DFT results

triclinic C₁₄H₁₈Cl₂N₆O₆ (P1̄, #2) | r2SCAN+rVV10 | energy separation between the two highest valence bands 0.17 eV